Relaxed structures from a DFT study of V at the Σ5 (310)[001] symmetric tilt grain boundary in fcc Cu

They can include metastable forms and reference structures, such as a clean host or a free molecule. Learned potentials proposed many of the starting structures, and made any amorphous part.

A periodic cell (Cu159V, net moment 3 μB), relaxed in r2SCAN with the first 24 atoms held:
160
Lattice="7.1513 5.6536 0 -7.1513 5.6536 0 0 0 23.2678" pbc="T T T"
Cu 0.894 0.896 0
Cu -4.469 4.713 0
Cu -0.894 4.713 0
Cu 2.682 4.714 0
Cu -2.682 6.549 0
Cu 0.894 6.549 0
Cu 4.47 6.549 0
Cu -0.894 10.367 0
Cu -2.681 3.13 1.147
Cu 0.894 3.131 1.147
Cu -2.682 8.784 1.147
Cu 0.894 8.784 1.147
Cu -0.894 1.404 1.563
Cu -4.469 7.059 1.563
Cu -0.894 7.058 1.563
Cu 2.682 7.058 1.563
Cu -0.894 1.404 21.704
Cu -4.469 7.059 21.704
Cu -0.894 7.058 21.704
Cu 2.682 7.058 21.704
Cu -2.681 3.13 22.12
Cu 0.894 3.131 22.12
Cu -2.682 8.784 22.12
Cu 0.894 8.784 22.12
Cu -6.256 5.358 2.097
Cu -2.681 5.358 2.098
Cu 0.893 5.358 2.097
Cu 4.47 5.357 2.096
Cu -4.469 3.697 2.703
Cu -0.894 3.697 2.703
Cu 2.681 3.697 2.705
Cu -0.892 9.351 2.703
Cu 0.894 1.957 3.288
Cu -2.681 7.611 3.29
Cu 0.894 7.61 3.288
Cu 4.47 7.609 3.287
Cu -4.467 5.934 3.826
Cu -0.894 5.934 3.826
Cu 2.682 5.935 3.825
Cu 6.259 5.935 3.824
Cu -2.681 4.242 4.387
Cu 0.893 4.245 4.388
Cu 4.471 4.243 4.381
Cu 0.897 9.898 4.388
Cu -0.893 2.545 4.968
Cu 2.683 2.544 4.969
Cu -0.891 8.198 4.968
Cu 2.686 8.199 4.968
Cu 0.897 0.845 5.533
Cu -2.68 6.497 5.538
Cu 0.894 6.499 5.533
Cu 4.471 6.498 5.533
Cu -4.462 4.812 6.092
Cu -0.896 4.812 6.093
Cu 2.688 4.81 6.082
Cu -0.894 10.464 6.082
Cu -2.679 8.763 6.649
Cu -2.679 3.114 6.658
Cu 0.893 3.113 6.651
Cu 0.899 8.767 6.65
Cu -0.896 1.41 7.229
Cu -4.461 7.069 7.237
Cu -0.895 7.068 7.237
Cu 2.691 7.064 7.23
Cu -6.252 5.376 7.785
Cu -2.678 5.382 7.814
Cu 0.896 5.376 7.785
Cu 4.473 5.367 7.8
Cu -4.458 3.697 8.34
Cu -0.897 3.697 8.34
Cu 2.688 3.702 8.326
Cu -0.891 9.354 8.326
Cu 0.891 1.956 8.9
Cu -2.677 7.629 8.939
Cu 0.905 7.611 8.901
Cu 4.474 7.607 8.923
Cu 2.69 5.943 9.516
Cu 6.257 5.941 9.515
Cu -4.465 5.962 9.538
Cu -0.889 5.963 9.538
Cu 0.889 4.264 10.028
Cu 0.909 9.919 10.029
Cu -2.676 4.239 10.082
Cu 4.473 4.245 10.1
Cu -0.876 2.499 10.482
Cu 2.637 2.561 10.476
Cu -0.841 8.217 10.476
Cu 2.673 8.155 10.483
Cu 0.947 0.946 11.635
Cu -4.496 4.708 11.632
Cu -0.856 4.704 11.631
Cu 2.649 4.786 11.632
V -2.675 6.634 11.635
Cu 0.848 6.599 11.631
Cu 4.473 6.591 11.63
Cu -0.852 10.441 11.632
Cu -0.875 2.499 12.784
Cu 2.638 2.564 12.791
Cu -0.838 8.217 12.792
Cu 2.673 8.155 12.785
Cu -2.676 4.237 13.181
Cu 4.475 4.244 13.164
Cu 0.889 4.265 13.236
Cu 0.91 9.918 13.234
Cu -4.464 5.962 13.728
Cu -0.89 5.961 13.726
Cu 2.691 5.94 13.75
Cu 6.258 5.941 13.751
Cu -2.677 7.631 14.326
Cu 4.475 7.606 14.342
Cu 0.892 1.957 14.365
Cu 0.906 7.61 14.366
Cu -4.457 3.697 14.926
Cu -0.898 3.698 14.926
Cu 2.688 3.702 14.942
Cu -0.891 9.355 14.941
Cu -6.251 5.376 15.48
Cu -2.677 5.381 15.451
Cu 0.896 5.376 15.48
Cu 4.474 5.367 15.465
Cu -0.895 1.411 16.036
Cu -4.461 7.068 16.029
Cu -0.895 7.067 16.028
Cu 2.692 7.064 16.036
Cu -2.678 3.114 16.608
Cu 0.895 3.113 16.616
Cu -2.678 8.763 16.616
Cu 0.9 8.767 16.615
Cu -4.462 4.812 17.174
Cu -0.896 4.812 17.174
Cu 2.688 4.811 17.185
Cu -0.895 10.465 17.185
Cu 0.898 0.845 17.732
Cu -2.679 6.497 17.727
Cu 0.896 6.499 17.732
Cu 4.473 6.498 17.732
Cu -0.893 2.546 18.299
Cu 2.683 2.543 18.298
Cu -0.892 8.197 18.297
Cu 2.685 8.199 18.299
Cu -2.68 4.243 18.879
Cu 0.894 4.245 18.879
Cu 4.471 4.244 18.885
Cu 0.898 9.898 18.878
Cu -4.467 5.933 19.44
Cu -0.894 5.934 19.441
Cu 2.683 5.935 19.442
Cu 6.259 5.935 19.443
Cu 0.895 1.957 19.978
Cu -2.68 7.611 19.976
Cu 0.895 7.61 19.978
Cu 4.471 7.61 19.979
Cu -4.469 3.697 20.565
Cu -0.894 3.697 20.565
Cu 2.681 3.697 20.563
Cu -0.892 9.35 20.564
Cu -6.256 5.358 21.169
Cu -2.681 5.358 21.169
Cu 0.895 5.358 21.169
Cu 4.471 5.358 21.17

A periodic cell (Cu159V, net moment 2.5 μB), relaxed in r2SCAN with the first 24 atoms held:
160
Lattice="7.1513 5.6536 0 -7.1513 5.6536 0 0 0 23.2678" pbc="T T T"
Cu 0.894 0.896 0
Cu -4.469 4.713 0
Cu -0.894 4.713 0
Cu 2.682 4.714 0
Cu -2.682 6.549 0
Cu 0.894 6.549 0
Cu 4.47 6.549 0
Cu -0.894 10.367 0
Cu -2.681 3.13 1.147
Cu 0.894 3.131 1.147
Cu -2.682 8.784 1.147
Cu 0.894 8.784 1.147
Cu -0.894 1.404 1.563
Cu -4.469 7.059 1.563
Cu -0.894 7.058 1.563
Cu 2.682 7.058 1.563
Cu -0.894 1.404 21.704
Cu -4.469 7.059 21.704
Cu -0.894 7.058 21.704
Cu 2.682 7.058 21.704
Cu -2.681 3.13 22.12
Cu 0.894 3.131 22.12
Cu -2.682 8.784 22.12
Cu 0.894 8.784 22.12
Cu -6.254 5.359 2.095
Cu -2.678 5.357 2.098
Cu 0.891 5.357 2.098
Cu 4.467 5.359 2.095
Cu -4.465 3.697 2.703
Cu -0.894 3.693 2.707
Cu 2.679 3.699 2.702
Cu -0.893 9.357 2.689
Cu 0.893 1.956 3.288
Cu -2.682 7.612 3.287
Cu 0.894 7.612 3.287
Cu 4.471 7.609 3.288
Cu -4.464 5.933 3.825
Cu -0.892 5.932 3.827
Cu 2.679 5.934 3.824
Cu 6.259 5.937 3.824
Cu -2.676 4.24 4.392
Cu 0.891 4.241 4.392
Cu 4.472 4.246 4.376
Cu 0.894 9.899 4.376
Cu -0.891 2.539 4.976
Cu 2.681 2.545 4.964
Cu -0.891 8.207 4.95
Cu 2.686 8.198 4.965
Cu 0.9 0.843 5.534
Cu -2.678 6.501 5.529
Cu 0.894 6.501 5.529
Cu 4.467 6.497 5.535
Cu -4.464 4.808 6.08
Cu -0.891 4.806 6.1
Cu 2.683 4.809 6.079
Cu -0.891 10.466 6.08
Cu -2.686 8.78 6.637
Cu 0.903 8.779 6.638
Cu -2.682 3.1 6.662
Cu 0.898 3.1 6.662
Cu -0.89 1.395 7.239
Cu -4.457 7.067 7.231
Cu -0.89 7.087 7.208
Cu 2.676 7.068 7.233
Cu -6.236 5.377 7.797
Cu -2.672 5.374 7.792
Cu 0.89 5.374 7.791
Cu 4.456 5.379 7.798
Cu -4.452 3.709 8.34
Cu -0.889 3.662 8.34
Cu 2.673 3.709 8.34
Cu -0.89 9.373 8.323
Cu 0.923 1.937 8.941
Cu 4.449 7.592 8.941
Cu -2.676 7.667 8.891
Cu 0.895 7.666 8.895
Cu -4.405 5.956 9.536
Cu 2.625 5.958 9.535
Cu 6.262 5.953 9.513
V -0.89 5.966 9.585
Cu -2.689 4.197 10.091
Cu 0.911 4.196 10.09
Cu 4.462 4.304 10.071
Cu 0.909 9.954 10.07
Cu -0.889 2.502 10.491
Cu 2.742 2.522 10.497
Cu 2.633 8.176 10.497
Cu -0.893 8.275 10.493
Cu 0.936 0.962 11.612
Cu -4.452 4.769 11.645
Cu 2.671 4.773 11.645
Cu 4.438 6.618 11.618
Cu -0.889 10.492 11.648
Cu -0.888 4.693 11.689
Cu -2.637 6.587 11.667
Cu 0.857 6.593 11.658
Cu -0.887 2.476 12.795
Cu 2.688 2.528 12.791
Cu -0.889 8.198 12.782
Cu 2.684 8.179 12.791
Cu -2.683 4.238 13.222
Cu 0.905 4.239 13.224
Cu 4.471 4.261 13.198
Cu 0.902 9.914 13.199
Cu -4.462 5.955 13.748
Cu -0.891 5.96 13.738
Cu 6.262 5.938 13.78
Cu 2.682 5.954 13.75
Cu -2.676 7.62 14.35
Cu 0.904 1.953 14.354
Cu 0.897 7.618 14.35
Cu 4.471 7.607 14.352
Cu -4.468 3.698 14.935
Cu -0.89 3.697 14.924
Cu 2.689 3.699 14.936
Cu -0.89 9.347 14.933
Cu -6.25 5.373 15.476
Cu -2.676 5.377 15.469
Cu 0.895 5.378 15.47
Cu 4.47 5.374 15.477
Cu -0.891 1.415 16.042
Cu -4.464 7.067 16.038
Cu -0.891 7.065 16.032
Cu 2.683 7.068 16.038
Cu -2.678 3.112 16.613
Cu 0.896 3.112 16.614
Cu -2.678 8.766 16.616
Cu 0.896 8.766 16.616
Cu -4.465 4.811 17.181
Cu -0.893 4.809 17.178
Cu 2.681 4.811 17.182
Cu -0.892 10.464 17.181
Cu 0.898 0.844 17.736
Cu -2.678 6.498 17.733
Cu 0.895 6.498 17.733
Cu 4.471 6.498 17.736
Cu -0.893 2.545 18.303
Cu 2.684 2.545 18.302
Cu -0.892 8.196 18.298
Cu 2.683 8.198 18.301
Cu -2.681 4.243 18.881
Cu 0.895 4.242 18.88
Cu 4.471 4.243 18.881
Cu 0.896 9.897 18.881
Cu -4.467 5.934 19.443
Cu -0.893 5.933 19.443
Cu 2.682 5.934 19.443
Cu 6.258 5.934 19.442
Cu 0.895 1.957 19.98
Cu -2.68 7.61 19.979
Cu 0.895 7.611 19.979
Cu 4.47 7.611 19.98
Cu -4.47 3.698 20.566
Cu -0.894 3.697 20.566
Cu 2.682 3.698 20.565
Cu -0.893 9.35 20.562
Cu -6.256 5.358 21.169
Cu -2.681 5.358 21.17
Cu 0.895 5.358 21.169
Cu 4.471 5.358 21.169

A periodic cell (Cu159V, net moment 2.3 μB), relaxed in r2SCAN with the first 24 atoms held:
160
Lattice="7.1513 5.6536 0 -7.1513 5.6536 0 0 0 23.2678" pbc="T T T"
Cu 0.894 0.896 0
Cu -4.469 4.713 0
Cu -0.894 4.713 0
Cu 2.682 4.714 0
Cu -2.682 6.549 0
Cu 0.894 6.549 0
Cu 4.47 6.549 0
Cu -0.894 10.367 0
Cu -2.681 3.13 1.147
Cu 0.894 3.131 1.147
Cu -2.682 8.784 1.147
Cu 0.894 8.784 1.147
Cu -0.894 1.404 1.563
Cu -4.469 7.059 1.563
Cu -0.894 7.058 1.563
Cu 2.682 7.058 1.563
Cu -0.894 1.404 21.704
Cu -4.469 7.059 21.704
Cu -0.894 7.058 21.704
Cu 2.682 7.058 21.704
Cu -2.681 3.13 22.12
Cu 0.894 3.131 22.12
Cu -2.682 8.784 22.12
Cu 0.894 8.784 22.12
Cu -6.257 5.358 2.097
Cu -2.682 5.357 2.098
Cu 0.894 5.358 2.098
Cu 4.47 5.356 2.089
Cu -4.468 3.698 2.702
Cu -0.894 3.698 2.704
Cu 2.681 3.696 2.703
Cu -0.893 9.35 2.702
Cu 0.894 1.955 3.287
Cu -2.681 7.608 3.288
Cu 0.895 7.609 3.287
Cu 4.471 7.61 3.289
Cu -4.468 5.935 3.826
Cu -0.893 5.935 3.827
Cu 2.689 5.931 3.821
Cu 6.253 5.931 3.821
Cu -2.68 4.243 4.389
Cu 0.895 4.242 4.383
Cu 4.471 4.24 4.378
Cu 0.894 9.896 4.382
Cu -0.893 2.541 4.967
Cu 2.683 2.544 4.966
Cu -0.891 8.198 4.965
Cu 2.686 8.197 4.967
Cu 0.885 0.84 5.525
Cu -2.68 6.5 5.54
Cu 0.907 6.494 5.524
Cu 4.471 6.488 5.535
Cu -4.47 4.808 6.083
Cu -0.888 4.807 6.083
Cu 2.685 4.809 6.089
Cu -0.891 10.463 6.089
Cu -2.679 3.099 6.65
Cu 0.893 3.111 6.648
Cu 0.899 8.767 6.648
Cu -2.68 8.772 6.653
Cu -0.897 1.41 7.238
Cu -4.478 7.066 7.224
Cu -0.88 7.066 7.222
Cu 2.691 7.066 7.239
Cu -6.255 5.381 7.79
Cu -2.677 5.358 7.784
Cu 0.898 5.382 7.79
Cu 4.472 5.367 7.814
Cu -4.468 3.704 8.336
Cu -0.887 3.702 8.335
Cu 2.67 3.712 8.349
Cu -0.875 9.364 8.348
Cu 0.888 1.968 8.911
Cu 0.906 7.625 8.91
Cu 4.473 7.622 8.929
V -2.677 7.607 8.991
Cu -4.518 5.948 9.539
Cu -0.835 5.948 9.541
Cu 2.679 5.964 9.54
Cu 6.266 5.962 9.539
Cu -2.677 4.295 10.055
Cu 0.899 4.258 10.073
Cu 4.473 4.277 10.102
Cu 0.897 9.913 10.076
Cu -0.893 2.54 10.488
Cu 2.615 2.537 10.527
Cu -0.821 8.193 10.528
Cu 2.689 8.195 10.488
Cu -4.462 4.767 11.643
Cu -0.891 4.767 11.643
Cu 2.684 4.772 11.646
Cu -2.678 6.619 11.619
Cu 4.472 6.616 11.637
Cu -0.888 10.427 11.647
Cu 0.887 0.941 11.67
Cu 0.91 6.599 11.672
Cu -0.887 2.529 12.785
Cu 2.709 2.526 12.81
Cu -0.909 8.181 12.811
Cu 2.686 8.184 12.785
Cu -2.676 4.246 13.208
Cu 0.901 4.248 13.201
Cu 4.475 4.264 13.213
Cu 0.898 9.903 13.202
Cu 2.684 5.957 13.745
Cu 6.263 5.956 13.747
Cu -4.461 5.947 13.753
Cu -0.894 5.948 13.751
Cu 0.903 1.959 14.343
Cu 0.896 7.614 14.344
Cu 4.475 7.614 14.347
Cu -2.677 7.613 14.375
Cu -4.467 3.697 14.934
Cu -0.887 3.697 14.934
Cu 2.687 3.705 14.939
Cu -0.89 9.358 14.941
Cu -6.252 5.375 15.471
Cu -2.677 5.372 15.473
Cu 0.898 5.375 15.47
Cu 4.474 5.379 15.476
Cu -0.888 1.413 16.032
Cu -4.469 7.068 16.04
Cu -0.887 7.068 16.039
Cu 2.685 7.067 16.031
Cu -2.677 3.112 16.613
Cu 0.897 3.112 16.613
Cu -2.679 8.77 16.624
Cu 0.898 8.767 16.613
Cu -4.466 4.812 17.18
Cu -0.892 4.812 17.181
Cu 2.684 4.813 17.184
Cu -0.891 10.467 17.185
Cu 0.896 0.844 17.734
Cu -2.679 6.498 17.733
Cu 0.898 6.498 17.733
Cu 4.473 6.5 17.734
Cu -0.892 2.544 18.299
Cu 2.682 2.546 18.303
Cu -0.89 8.199 18.302
Cu 2.685 8.198 18.298
Cu -2.68 4.243 18.881
Cu 0.894 4.244 18.88
Cu 4.472 4.245 18.886
Cu 0.898 9.898 18.88
Cu -4.468 5.934 19.443
Cu -0.893 5.934 19.442
Cu 2.684 5.934 19.444
Cu 6.259 5.934 19.445
Cu 0.895 1.956 19.979
Cu -2.68 7.611 19.979
Cu 0.896 7.61 19.978
Cu 4.471 7.61 19.98
Cu -4.469 3.696 20.565
Cu -0.894 3.696 20.564
Cu 2.68 3.698 20.567
Cu -0.892 9.351 20.566
Cu -6.255 5.358 21.17
Cu -2.681 5.358 21.169
Cu 0.893 5.358 21.169
Cu 4.471 5.357 21.173

A periodic cell (Cu159V, net moment 2.5 μB), relaxed in r2SCAN with the first 24 atoms held:
160
Lattice="7.1513 5.6536 0 -7.1513 5.6536 0 0 0 23.2678" pbc="T T T"
Cu 0.894 0.896 0
Cu -4.469 4.713 0
Cu -0.894 4.713 0
Cu 2.682 4.714 0
Cu -2.682 6.549 0
Cu 0.894 6.549 0
Cu 4.47 6.549 0
Cu -0.894 10.367 0
Cu -2.681 3.13 1.147
Cu 0.894 3.131 1.147
Cu -2.682 8.784 1.147
Cu 0.894 8.784 1.147
Cu -0.894 1.404 1.563
Cu -4.469 7.059 1.563
Cu -0.894 7.058 1.563
Cu 2.682 7.058 1.563
Cu -0.894 1.404 21.704
Cu -4.469 7.059 21.704
Cu -0.894 7.058 21.704
Cu 2.682 7.058 21.704
Cu -2.681 3.13 22.12
Cu 0.894 3.131 22.12
Cu -2.682 8.784 22.12
Cu 0.894 8.784 22.12
Cu -6.255 5.356 2.096
Cu -2.679 5.356 2.097
Cu 0.892 5.356 2.097
Cu 4.468 5.356 2.097
Cu -4.468 3.694 2.702
Cu -0.892 3.694 2.706
Cu 2.681 3.694 2.703
Cu -0.893 9.346 2.703
Cu 0.89 1.952 3.284
Cu -2.679 7.607 3.289
Cu 0.892 7.608 3.29
Cu 4.474 7.606 3.284
Cu -4.467 5.93 3.822
Cu -0.892 5.93 3.829
Cu 2.68 5.93 3.823
Cu 6.258 5.932 3.812
Cu -2.68 4.237 4.388
Cu 0.895 4.236 4.388
Cu 4.468 4.24 4.38
Cu 0.898 9.894 4.38
Cu -0.892 2.529 4.972
Cu 2.675 2.535 4.958
Cu -0.892 8.195 4.978
Cu 2.693 8.19 4.957
Cu 0.901 0.843 5.532
Cu -2.683 6.487 5.532
Cu 0.898 6.486 5.533
Cu 4.465 6.496 5.532
Cu -4.466 4.805 6.086
Cu -0.891 4.787 6.084
Cu 2.683 4.803 6.086
Cu -0.892 10.478 6.065
Cu -2.692 8.759 6.636
Cu 0.908 8.759 6.636
Cu -2.684 3.104 6.66
Cu 0.9 3.102 6.66
Cu -0.892 1.398 7.247
Cu -0.889 7.031 7.227
Cu -4.457 7.071 7.236
Cu 2.675 7.072 7.236
Cu -6.234 5.392 7.801
Cu -2.691 5.363 7.798
Cu 0.91 5.362 7.798
Cu 4.448 5.394 7.802
Cu -4.483 3.694 8.347
Cu -0.89 3.695 8.335
Cu 2.703 3.693 8.349
V -0.893 9.345 8.362
Cu 0.896 1.967 8.931
Cu -2.695 7.585 8.943
Cu 0.915 7.585 8.943
Cu 4.472 7.624 8.931
Cu -4.485 5.946 9.544
Cu -0.889 5.943 9.514
Cu 2.704 5.947 9.547
Cu 6.258 5.981 9.563
Cu 4.456 4.24 10.113
Cu -2.68 4.263 10.065
Cu 0.9 4.26 10.063
Cu 0.913 9.898 10.109
Cu 2.673 2.523 10.502
Cu -0.891 2.561 10.497
Cu -0.89 8.122 10.533
Cu 2.697 8.182 10.501
Cu -0.888 4.792 11.636
Cu 4.475 6.603 11.65
Cu -0.889 10.404 11.634
Cu 0.894 0.951 11.653
Cu -4.441 4.777 11.654
Cu 2.658 4.772 11.656
Cu -2.689 6.614 11.68
Cu 0.91 6.615 11.674
Cu -0.89 2.536 12.789
Cu 2.675 2.541 12.796
Cu -0.888 8.199 12.818
Cu 2.7 8.197 12.795
Cu -2.664 4.264 13.218
Cu 0.885 4.262 13.221
Cu 4.467 4.266 13.205
Cu 0.907 9.92 13.205
Cu -4.465 5.965 13.749
Cu -0.89 5.969 13.743
Cu 2.686 5.966 13.748
Cu 6.261 5.956 13.732
Cu -2.683 7.627 14.349
Cu 0.906 7.627 14.349
Cu 0.893 1.967 14.352
Cu 4.479 7.621 14.352
Cu -4.461 3.711 14.937
Cu -0.891 3.707 14.939
Cu 2.681 3.711 14.938
Cu -0.89 9.37 14.94
Cu -6.253 5.384 15.471
Cu -2.675 5.388 15.474
Cu 0.896 5.389 15.474
Cu 4.472 5.384 15.472
Cu -0.891 1.418 16.032
Cu -4.468 7.077 16.036
Cu -0.89 7.079 16.033
Cu 2.687 7.077 16.036
Cu -2.677 3.12 16.618
Cu 0.896 3.12 16.618
Cu -2.679 8.773 16.613
Cu 0.898 8.774 16.614
Cu -4.466 4.82 17.182
Cu -0.892 4.82 17.183
Cu 2.683 4.819 17.182
Cu -0.891 10.473 17.183
Cu 0.897 0.851 17.733
Cu -2.679 6.506 17.734
Cu 0.897 6.506 17.734
Cu 4.473 6.504 17.734
Cu -0.892 2.549 18.301
Cu 2.684 2.551 18.301
Cu -0.892 8.204 18.301
Cu 2.684 8.205 18.302
Cu -2.68 4.249 18.883
Cu 0.895 4.249 18.882
Cu 4.471 4.248 18.88
Cu 0.896 9.901 18.881
Cu -4.469 5.938 19.444
Cu -0.892 5.939 19.442
Cu 2.683 5.938 19.443
Cu 6.259 5.938 19.442
Cu 0.896 1.961 19.979
Cu -2.68 7.614 19.98
Cu 0.895 7.614 19.979
Cu 4.471 7.614 19.979
Cu -4.47 3.701 20.568
Cu -0.894 3.699 20.564
Cu 2.682 3.7 20.566
Cu -0.894 9.354 20.566
Cu -6.257 5.36 21.169
Cu -2.68 5.36 21.17
Cu 0.895 5.359 21.17
Cu 4.472 5.359 21.169

A periodic cell (Cu159V, net moment 2.7 μB), relaxed in r2SCAN with the first 24 atoms held:
160
Lattice="7.1513 5.6536 0 -7.1513 5.6536 0 0 0 23.2678" pbc="T T T"
Cu 0.894 0.896 0
Cu -4.469 4.713 0
Cu -0.894 4.713 0
Cu 2.682 4.714 0
Cu -2.682 6.549 0
Cu 0.894 6.549 0
Cu 4.47 6.549 0
Cu -0.894 10.367 0
Cu -2.681 3.13 1.147
Cu 0.894 3.131 1.147
Cu -2.682 8.784 1.147
Cu 0.894 8.784 1.147
Cu -0.894 1.404 1.563
Cu -4.469 7.059 1.563
Cu -0.894 7.058 1.563
Cu 2.682 7.058 1.563
Cu -0.894 1.404 21.704
Cu -4.469 7.059 21.704
Cu -0.894 7.058 21.704
Cu 2.682 7.058 21.704
Cu -2.681 3.13 22.12
Cu 0.894 3.131 22.12
Cu -2.682 8.784 22.12
Cu 0.894 8.784 22.12
Cu -6.258 5.355 2.096
Cu -2.681 5.354 2.096
Cu 0.895 5.355 2.097
Cu 4.47 5.354 2.099
Cu -4.469 3.692 2.703
Cu -0.893 3.692 2.703
Cu 2.683 3.692 2.704
Cu -0.894 9.345 2.703
Cu 0.895 1.95 3.287
Cu -2.681 7.602 3.286
Cu 0.894 7.604 3.287
Cu 4.47 7.602 3.28
Cu -4.468 5.926 3.823
Cu -0.893 5.926 3.824
Cu 2.682 5.924 3.826
Cu 6.259 5.925 3.824
Cu -2.68 4.233 4.385
Cu 0.896 4.232 4.385
Cu 4.471 4.228 4.388
Cu 0.895 9.887 4.384
Cu -0.897 2.53 4.961
Cu 2.686 2.532 4.968
Cu -0.894 8.186 4.968
Cu 2.69 8.184 4.96
Cu 0.895 0.831 5.529
Cu -2.68 6.485 5.532
Cu 0.895 6.485 5.53
Cu 4.471 6.478 5.524
Cu -4.462 4.795 6.083
Cu -0.894 4.794 6.083
Cu 2.688 4.793 6.087
Cu -0.894 10.446 6.087
Cu 0.888 3.093 6.637
Cu 0.906 8.748 6.636
Cu -2.679 3.085 6.652
Cu -2.68 8.746 6.668
Cu -0.901 1.391 7.224
Cu -4.461 7.047 7.229
Cu -0.895 7.047 7.229
Cu 2.696 7.045 7.224
Cu -2.677 5.346 7.79
Cu -6.251 5.353 7.78
Cu 0.894 5.351 7.78
Cu 4.472 5.351 7.812
Cu -4.454 3.674 8.334
Cu -0.901 3.671 8.334
Cu 2.681 3.673 8.333
Cu -0.885 9.327 8.332
Cu 0.887 1.945 8.877
Cu -2.676 7.575 8.949
Cu 0.91 7.599 8.874
Cu 4.472 7.578 8.945
Cu -4.47 5.926 9.507
Cu -0.883 5.925 9.508
Cu 2.659 5.941 9.52
Cu 6.287 5.941 9.518
Cu 0.889 4.233 10.038
Cu 0.908 9.891 10.037
Cu -2.677 4.228 10.074
V 4.476 4.189 10.21
Cu -0.869 2.503 10.492
Cu 2.597 2.474 10.485
Cu -0.797 8.127 10.485
Cu 2.664 8.16 10.491
Cu -4.473 4.771 11.625
Cu -0.879 4.767 11.625
Cu -2.675 6.638 11.59
Cu 4.47 6.595 11.647
Cu 0.923 0.977 11.725
Cu 2.582 4.812 11.666
Cu 0.876 6.628 11.721
Cu -0.784 10.471 11.665
Cu -0.9 2.545 12.791
Cu 2.716 2.583 12.775
Cu -0.916 8.239 12.774
Cu 2.699 8.201 12.79
Cu -2.676 4.275 13.188
Cu 0.865 4.264 13.25
Cu 4.475 4.324 13.161
Cu 0.933 9.921 13.248
Cu -4.449 5.987 13.723
Cu -0.905 5.988 13.722
Cu 2.672 5.978 13.763
Cu 6.275 5.978 13.765
Cu 0.912 1.98 14.337
Cu 0.886 7.635 14.336
Cu -2.675 7.655 14.35
Cu 4.475 7.634 14.355
Cu -4.45 3.717 14.94
Cu -0.905 3.718 14.94
Cu 2.691 3.725 14.932
Cu -0.895 9.379 14.931
Cu -6.242 5.397 15.477
Cu -2.677 5.401 15.459
Cu 0.888 5.398 15.477
Cu 4.473 5.395 15.472
Cu -0.887 1.432 16.036
Cu -4.461 7.088 16.028
Cu -0.893 7.088 16.028
Cu 2.682 7.085 16.035
Cu -2.679 3.129 16.622
Cu 0.897 3.128 16.609
Cu -2.678 8.787 16.614
Cu 0.898 8.782 16.608
Cu -4.462 4.829 17.18
Cu -0.896 4.829 17.181
Cu 2.681 4.827 17.181
Cu -0.889 10.481 17.18
Cu 0.901 0.86 17.732
Cu -2.679 6.514 17.73
Cu 0.894 6.513 17.732
Cu 4.472 6.512 17.734
Cu -0.891 2.557 18.301
Cu 2.684 2.558 18.298
Cu -0.892 8.211 18.298
Cu 2.682 8.211 18.301
Cu -2.68 4.254 18.884
Cu 0.893 4.253 18.879
Cu 4.472 4.254 18.879
Cu 0.897 9.908 18.879
Cu -4.467 5.943 19.443
Cu -0.894 5.943 19.443
Cu 2.682 5.943 19.441
Cu 6.26 5.943 19.44
Cu 0.897 1.964 19.978
Cu -2.68 7.617 19.978
Cu 0.894 7.617 19.978
Cu 4.471 7.617 19.98
Cu -4.47 3.703 20.567
Cu -0.893 3.702 20.567
Cu 2.682 3.703 20.564
Cu -0.893 9.357 20.565
Cu -6.256 5.361 21.169
Cu -2.68 5.361 21.171
Cu 0.896 5.361 21.169
Cu 4.471 5.361 21.167
